{"formula": "Sc3Rh2In3", "sg": "P-62m", "xc": "r2SCAN-L", "electronic DOS in a window of about ±0.4 eV centered on the Fermi energy [states/eV per atom]": 0.620}
{"formula": "ordered Ta0.5Nb0.5Mo2P3", "sg": "P-6m2, hexagonal", "case": "neutral Mo_Ta, 48 atoms per supercell", "xc": "DFT (r2SCAN)", "electronic DOS in a window of about ±0.4 eV centered on the Fermi energy [states/eV per atom]": 0.418}
{"formula": "Ge2 N1 Sc2 Y2", "sg": "I4/mmm, tetragonal", "case": "neutral C_i, 35 atoms per supercell", "xc": "r2SCAN-L", "electronic DOS in a window of about ±0.4 eV centered on the Fermi energy [states/eV per atom]": 0.501}
{"formula": "Ru-Co-Au compound Ru4Co3Au2", "sg": "Fmm2, orthorhombic", "xc": "HSEsol", "remark": "not the ground state; doubtful: it relaxed to a cell whose proportions differ from the given one's by over 8%", "electronic DOS in a window of about ±0.4 eV centered on the Fermi energy [states/eV per atom]": 0.538, "spin polarization ratio near the Fermi energy [%]": -8.06, "largest local magnetic moment (spin contribution) [μ_B]": 2.251, "excess enthalpy over a mechanical mixture of I4/mmm Ru4Au5 and I4/mmm Ru4Co5 [meV/atom]": -34.99}
{"formula": "Se4 Ta2 Te2 W1", "sg": "P3m1, trigonal", "case": "As_Se (site 2 of 4), 1 of 16 replaced", "xc": "v2-sregTM", "remark": "doubtful: the cell's symmetry or starting geometry may have kept it from a lower structure", "electronic DOS in a window of about ±0.4 eV centered on the Fermi energy [states/eV per atom]": 0.573}
{"formula": "magnesium hafnium indium nitride (MgHf4InN2)", "sg": "P-6m2, hexagonal", "case": "neutral Hf_In, 32 atoms per supercell", "xc": "hybrid DFT (HSE06)", "electronic DOS in a window of about ±0.4 eV centered on the Fermi energy [states/eV per atom]": 0.394}
{"formula": "Ba-Cu-Ga-Al compound Ba2CuGa3Al4", "sg": "C222, orthorhombic", "case": "Tl_Ga (5-fold site), 1 of 9 replaced", "xc": "r2SCAN+SOC", "electronic DOS in a window of about ±0.4 eV centered on the Fermi energy [states/eV per atom]": 0.337}
{"formula": "S4 Se2 Ti3", "sg": "P3m1, trigonal", "case": "neutral v_S (site 4 of 4), 36 atoms per supercell", "xc": "HSEsol", "electronic DOS in a window of about ±0.4 eV centered on the Fermi energy [states/eV per atom]": 0.248}
{"formula": "Hf3SSe3Te2", "sg": "P3m1", "case": "neutral S vacancy, 36-atom cell", "xc": "HSE06+D3(BJ)", "electronic DOS in a window of about ±0.4 eV centered on the Fermi energy [states/eV per atom]": 0.199}
{"formula": "FeCuIr4Al8", "sg": "Pmmm", "xc": "DFT-LDA", "electronic DOS in a window of about ±0.4 eV centered on the Fermi energy [states/eV per atom]": 0.411}
{"formula": "La2Cu2O5", "sg": "Pbam", "case": "Lu substituting for La, 1 in 8", "xc": "DFT (r2SCAN)", "electronic DOS in a window of about ±0.4 eV centered on the Fermi energy [states/eV per atom]": 0.250}
{"formula": "Sc-Co-Ag compound Sc5Co2Ag", "sg": "Fmmm, orthorhombic", "xc": "DFT (PBEsol)", "electronic DOS in a window of about ±0.4 eV centered on the Fermi energy [states/eV per atom]": 1.012}
{"formula": "Sc4IrBi2", "sg": "C2/c", "case": "Pt substituting for Ir, 1 in 4", "xc": "hybrid DFT (HSE06)", "electronic DOS in a window of about ±0.4 eV centered on the Fermi energy [states/eV per atom]": 0.500}
{"formula": "ordered KHf0.25Ti0.75S2", "sg": "R-3m, rhombohedral", "xc": "DFT (r2SCAN)", "electronic DOS in a window of about ±0.4 eV centered on the Fermi energy [states/eV per atom]": 0.609, "excess enthalpy over a mechanical mixture of R-3m KHfS2 and R-3m KTiS2 [meV/atom]": -9.126}
{"formula": "TiPdGe", "sg": "P-62m", "xc": "DFT (r2SCAN)", "electronic DOS in a window of about ±0.4 eV centered on the Fermi energy [states/eV per atom]": 0.584}
{"formula": "titanium platinum sulfide (TiPtS4)", "sg": "P-3m1, trigonal", "xc": "rVV10", "electronic DOS in a window of about ±0.4 eV centered on the Fermi energy [states/eV per atom]": 0.261}
{"formula": "anti-ThCr2Si2-type La2BiO2", "case": "Sr_Bi, 1 of 5 replaced", "xc": "hybrid DFT (HSE06)", "electronic DOS in a window of about ±0.4 eV centered on the Fermi energy [states/eV per atom]": 0.023}
{"formula": "ordered LaNiGe0.5Si0.5", "sg": "P-6m2, hexagonal", "xc": "DFT (r2SCAN)", "electronic DOS in a window of about ±0.4 eV centered on the Fermi energy [states/eV per atom]": 0.869}
{"formula": "Sc3 Si1 Te2", "sg": "C2/m, monoclinic", "case": "Sn_Si, 1 of 6 replaced", "xc": "WC", "electronic DOS in a window of about ±0.4 eV centered on the Fermi energy [states/eV per atom]": 0.424}
{"formula": "Sc5Pt4Sn", "sg": "P4/mmm", "case": "Zr substituting for Sc (site 3 of 3), 1 in 20", "xc": "OFR2", "electronic DOS in a window of about ±0.4 eV centered on the Fermi energy [states/eV per atom]": 0.664}
{"formula": "HfTiNi2Ge4", "sg": "P4mm", "case": "neutral Ni-on-Hf antisite, 32-atom cell", "xc": "HSEsol", "electronic DOS in a window of about ±0.4 eV centered on the Fermi energy [states/eV per atom]": 0.439}
{"formula": "Y-Sc-In-Al compound YScInAl", "sg": "P4mm, tetragonal", "xc": "hybrid DFT (HSE06)", "electronic DOS in a window of about ±0.4 eV centered on the Fermi energy [states/eV per atom]": 0.446}
{"formula": "La-Pd-In compound La3PdIn11", "sg": "P4/mmm, tetragonal", "case": "neutral v_La (12-fold site), 30 atoms per supercell", "xc": "DFT (PBEsol)", "electronic DOS in a window of about ±0.4 eV centered on the Fermi energy [states/eV per atom]": 0.491}
{"formula": "cobalt gallium germanide (CoGaGe)", "sg": "P4/nmm, tetragonal", "case": "Mn_Co, 1 of 8 replaced", "xc": "DFT (PBEsol)", "electronic DOS in a window of about ±0.4 eV centered on the Fermi energy [states/eV per atom]": 0.512, "spin polarization ratio near the Fermi energy [%]": 3.09, "total magnetization of the cell [μ_B]": 1.577, "largest local magnetic moment (spin contribution) [μ_B]": 0.482}